Ru(0001) (clean surface), reaction Hf(OtBu)4 → C16H35HfO4* + H* (by C-H scission; Hf(OtBu)4 = tetrakis(tert-butoxo)hafnium) at a full inhibitor layer of 3-hexyne (bound by hexyne → C6H9* + ½ H2; 3.2 per nm²), less one molecule per cell,, in-plane cell area 1.57 nm², pressure of the gas 10 Pa by transition-state theory on r2SCAN+rVV10 (remark: not checked against measurements; assumes that the H is carried off; with estimated vibrations) → log10 of the net rate per site in s⁻¹ at 150 °C, for this reaction in the absence of competing ones -10.6, log10 of the net rate per site in s⁻¹ at 250 °C, for this reaction in the absence of competing ones -9.7, log10 of the net rate per site in s⁻¹ at 350 °C, for this reaction in the absence of competing ones -9.0
methylated amorphous SiO2 with 2.8 Si-CH3/nm² and 1.4 OH/nm² (model of SiOCH), reaction Ru(C6H6)(chd) → Ru(C6H6)* + chd (with further changes of bonds; Ru(C6H6)(chd) = (benzene)(1,3-cyclohexadiene)ruthenium), in-plane cell area 1.45 nm², pressure of the gas 10 Pa by transition-state theory on r2SCAN+rVV10 (remark: this method missed its lab check on sticking probabilities; a lower path may exist; one patch of a glass that a learned potential made; other bonds change too; the adsorbed product is no minimum; the slab may have a lower form; with estimated vibrations) → log10 of the net rate per site in s⁻¹ at 150 °C, for this reaction in the absence of competing ones -18.2, log10 of the net rate per site in s⁻¹ at 250 °C, for this reaction in the absence of competing ones -15.2, log10 of the net rate per site in s⁻¹ at 350 °C, for this reaction in the absence of competing ones -13.2, log10 of the net rate per site in s⁻¹ at 450 °C, for this reaction in the absence of competing ones -11.7
a-Si3N4 surface bearing 4.3 NH2 groups and 4.3 NH groups per nm², reaction NH2* + phenol → OPh* + NH3, in-plane cell area 1.16 nm², pressure of the gas 10 Pa by transition-state theory on r2SCAN+rVV10 (remark: this method missed its lab check on sticking probabilities; its edge-sharing tetrahedra may be unusually reactive; one patch of a glass that a learned potential made; the slab has a lower form; with estimated vibrations) → log10 of the net rate per site in s⁻¹ at 150 °C, for this reaction in the absence of competing ones -3.8, log10 of the net rate per site in s⁻¹ at 250 °C, for this reaction in the absence of competing ones -3.3, log10 of the net rate per site in s⁻¹ at 350 °C, for this reaction in the absence of competing ones -3.0, log10 of the net rate per site in s⁻¹ at 450 °C, for this reaction in the absence of competing ones -2.7
OH-terminated amorphous Al2O3 (7.2 OH nm⁻²), reaction O-H* + AlMe2(OiPr) → O-AlMe(OiPr)* + CH4 (AlMe2(OiPr) = isopropoxodimethylaluminium) at a full inhibitor layer of acetic acid (bound by AcOH + OH* → C2H3O2* + H2O; 5.4 per nm²), less one molecule per cell,, in-plane cell area 1.11 nm², pressure of the gas 10 Pa by transition-state theory on rev-vdW-DF2//r2SCAN+rVV10 (remark: not checked against measurements; one patch of a glass that a learned potential made; the reference layer relaxed to a lower form; the slab has a lower form; with estimated vibrations) → log10 of the net rate per site in s⁻¹ at 150 °C, for this reaction in the absence of competing ones -6.7, log10 of the net rate per site in s⁻¹ at 250 °C, for this reaction in the absence of competing ones -6.1, log10 of the net rate per site in s⁻¹ at 350 °C, for this reaction in the absence of competing ones -5.7
W(110) (clean surface), reaction MoOF4 → MoF4* + O* at a full inhibitor layer of butanethiol (bound by BuSH → C4H9* + S* + ½ H2; 2.7 per nm²), less one molecule per cell,, in-plane cell area 1.48 nm², pressure of the gas 10 Pa by transition-state theory on r2SCAN+rVV10 (remark: not checked against measurements; the product can fall back, so it assumes a further step that takes 1 s; with estimated vibrations) → log10 of the net rate per site in s⁻¹ at 250 °C, for this reaction in the absence of competing ones 2.0, log10 of the net rate per site in s⁻¹ at 400 °C, for this reaction in the absence of competing ones 1.7, log10 of the net rate per site in s⁻¹ at 550 °C, for this reaction in the absence of competing ones 1.6
OH-terminated amorphous HfO2 (6.7 OH nm⁻²), reaction O-H* + Hf(MeCp)2Me2 → O-Hf(MeCp)Me2* + MeCpH (Hf(MeCp)2Me2 = dimethylbis(methylcyclopentadienyl)hafnium), in-plane cell area 1.19 nm², pressure of the gas 10 Pa by transition-state theory on ωB97M-V//r2SCAN+rVV10 (remark: r2SCAN+rVV10 missed its lab check on sticking probabilities; a lower path may exist; crowded by its periodic images; one patch of a glass that a learned potential made; with estimated vibrations) → log10 of the net rate per site in s⁻¹ at 150 °C, for this reaction in the absence of competing ones -7.2, log10 of the net rate per site in s⁻¹ at 250 °C, for this reaction in the absence of competing ones -4.0, log10 of the net rate per site in s⁻¹ at 350 °C, for this reaction in the absence of competing ones -3.5, log10 of the net rate per site in s⁻¹ at 450 °C, for this reaction in the absence of competing ones -3.4
Mo(110) (clean surface), reaction Mo(MeCp)(CO)2(NO) → Mo(MeCp)(CO)2(NO)* (between the inhibitors; Mo(MeCp)(CO)2(NO) = dicarbonyl(methylcyclopentadienyl)(nitrosyl)molybdenum) at a full inhibitor layer of (dimethylamino)trimethylsilane (bound by SiMe3(NMe2) → SiC5H14N* + ½ H2; 2.0 per nm²), in-plane cell area 1.54 nm², pressure of the gas 10 Pa by transition-state theory on rev-vdW-DF2//r2SCAN+rVV10 (remark: not checked against measurements; from a constrained structure, not a true saddle; the inhibitors move aside, over an unknown barrier; the top may be a constrained point on the way into the layer; with estimated vibrations) → log10 of the net rate per site in s⁻¹ at 150 °C, for this reaction in the absence of competing ones -2.6, log10 of the net rate per site in s⁻¹ at 250 °C, for this reaction in the absence of competing ones -2.5, log10 of the net rate per site in s⁻¹ at 350 °C, for this reaction in the absence of competing ones -2.4
clean TiN(100) surface, reaction [C4H9S]* + Ru(C6H6)(chd) → [C4H9S]Ru(C6H6)* + chd (Ru(C6H6)(chd) = (benzene)(1,3-cyclohexadiene)ruthenium) at a full inhibitor layer of butanethiol (bound by BuSH → C4H9S* + ½ H2; 5.6 per nm²), in-plane cell area 1.78 nm², pressure of the gas 10 Pa by transition-state theory on rev-vdW-DF2//r2SCAN+rVV10 (remark: not checked against measurements; from a constrained structure, not a true saddle; its electronic state is in doubt; the final products' energy is unknown; the reference layer relaxed to a lower form; with estimated vibrations) → log10 of the net rate per site in s⁻¹ at 150 °C, for this reaction in the absence of competing ones -67.6, log10 of the net rate per site in s⁻¹ at 250 °C, for this reaction in the absence of competing ones -54.9, log10 of the net rate per site in s⁻¹ at 350 °C, for this reaction in the absence of competing ones -46.2
Cu(111) (clean surface), reaction Hf(NMe2)4 → C8H23HfN4* + H* (by C-H scission; Hf(NMe2)4 = tetrakis(dimethylamido)hafnium) at a full inhibitor layer of pyrrole (bound by pyrrole → C4H4N* + ½ H2; 4.0 per nm²), in-plane cell area 1.48 nm², pressure of the gas 10 Pa by transition-state theory on optB88-vdW//r2SCAN+rVV10 (remark: not checked against measurements; assumes that the H is carried off; the inhibitors move aside, over an unknown barrier; with estimated vibrations) → log10 of the net rate per site in s⁻¹ at 150 °C, for this reaction in the absence of competing ones -3.9, log10 of the net rate per site in s⁻¹ at 250 °C, for this reaction in the absence of competing ones -4.2, log10 of the net rate per site in s⁻¹ at 350 °C, for this reaction in the absence of competing ones -4.4
OH-terminated amorphous Ta2O5 (4.7 OH nm⁻²), reaction C6H6N* + H2O → aniline + OH* at a full inhibitor layer of aniline (bound by aniline + OH* → C6H6N* + H2O; 3.9 per nm²), in-plane cell area 1.27 nm², pressure of the gas 10 Pa by transition-state theory on HSE06-D3(BJ)//r2SCAN+rVV10 (remark: r2SCAN+rVV10 missed its lab check on layers' densities and losses; one patch of a glass that a learned potential made; the loss may only thin the layer; the slab has a lower form) → log10 of the net rate per site in s⁻¹ at 150 °C, for this reaction in the absence of competing ones 2.3, log10 of the net rate per site in s⁻¹ at 250 °C, for this reaction in the absence of competing ones 2.7, log10 of the net rate per site in s⁻¹ at 350 °C, for this reaction in the absence of competing ones 2.4, log10 of the net rate per site in s⁻¹ at 450 °C, for this reaction in the absence of competing ones 2.2